{"formula": "KNi(N₂HS₂)(CN)₂", "sg": "P2₁/c", "xc": "r²SCAN+rVV10", "formation energy [eV/atom]": 0.0}